Computed values

formula  case  method  result
gaseous WOS  name: oxosulfidotungsten  ωB97M-V//ωB97X-D3(BJ)  contribution of tungsten 5d atomic orbitals to the molecular orbital holding the excess electron in the relaxed anion 52 %; contribution of sulfur 3p atomic orbitals to the molecular orbital holding the excess electron in the relaxed anion 15 %; contribution of tungsten 6s atomic orbitals to the molecular orbital holding the excess electron in the relaxed anion 14 %; contribution of oxygen 2p atomic orbitals to the molecular orbital holding the excess electron in the relaxed anion 7 %; proportion of the added electron's orbital lying outside the occupied shells of the free atoms at the optimized anion geometry 12 %; r_rms (added-electron orbital, anion at its optimized geometry) 1.7 Å
gaseous WCl5(OH2)  name: aquapentachlorotungsten  ωB97M-V//ωB97X-D3(BJ)  contribution of tungsten 5d atomic orbitals to the molecular orbital holding the excess electron in the relaxed anion 67 %; contribution of chlorine 3p atomic orbitals to the molecular orbital holding the excess electron in the relaxed anion 29 %; r_rms (added-electron orbital, anion at its optimized geometry) 1.7 Å
gaseous WCl5(OEt)  name: pentachloro(ethoxo)tungsten  ωB97M-V//ωB97X-D3(BJ)  contribution of tungsten 5d atomic orbitals to the molecular orbital holding the excess electron in the relaxed anion 64 %; contribution of chlorine 3p atomic orbitals to the molecular orbital holding the excess electron in the relaxed anion 33 %; r_rms (added-electron orbital, anion at its optimized geometry) 1.8 Å
gaseous WF5(OEt)  name: ethoxopentafluorotungsten  ωB97M-V//ωB97X-D3(BJ)  contribution of tungsten 5d atomic orbitals to the molecular orbital holding the excess electron in the relaxed anion 66 %; contribution of fluorine 2p atomic orbitals to the molecular orbital holding the excess electron in the relaxed anion 26 %; proportion of the added electron's orbital lying outside the occupied shells of the free atoms at the optimized anion geometry 7 %; r_rms (added-electron orbital, anion at its optimized geometry) 1.3 Å
gaseous WF6  name: tungsten hexafluoride  ωB97M-V//ωB97X-D3(BJ)  contribution of tungsten 5d atomic orbitals to the molecular orbital holding the excess electron in the relaxed anion 65 %; contribution of fluorine 2p atomic orbitals to the molecular orbital holding the excess electron in the relaxed anion 28 %; proportion of the added electron's orbital lying outside the occupied shells of the free atoms at the optimized anion geometry 7 %; r_rms (added-electron orbital, anion at its optimized geometry) 1.3 Å
gaseous WO2I2  name: diiododioxotungsten  ωB97M-V//ωB97X-D3(BJ)  contribution of tungsten 5d atomic orbitals to the molecular orbital holding the excess electron in the relaxed anion 59 %; contribution of iodine 5p atomic orbitals to the molecular orbital holding the excess electron in the relaxed anion 22 %; contribution of oxygen 2p atomic orbitals to the molecular orbital holding the excess electron in the relaxed anion 11 %; proportion of the added electron's orbital lying outside the occupied shells of the free atoms at the optimized anion geometry 5 %; r_rms (added-electron orbital, anion at its optimized geometry) 1.9 Å
gaseous W(NtBu)  name: (tert-butylimido)tungsten  ωB97M-V//ωB97X-D3(BJ)  contribution of tungsten 5d atomic orbitals to the molecular orbital holding the excess electron in the relaxed anion 49 %; contribution of nitrogen 2p atomic orbitals to the molecular orbital holding the excess electron in the relaxed anion 13 %; contribution of nitrogen 2s atomic orbitals to the molecular orbital holding the excess electron in the relaxed anion 4 %; proportion of the added electron's orbital lying outside the occupied shells of the free atoms at the optimized anion geometry 27 %; r_rms (added-electron orbital, anion at its optimized geometry) 2.1 Å
gaseous WCl5(SMe2)  name: pentachloro(dimethyl sulfide)tungsten  ωB97M-V//ωB97X-D3(BJ)  contribution of tungsten 5d atomic orbitals to the molecular orbital holding the excess electron in the relaxed anion 67 %; contribution of chlorine 3p atomic orbitals to the molecular orbital holding the excess electron in the relaxed anion 28 %; r_rms (added-electron orbital, anion at its optimized geometry) 1.8 Å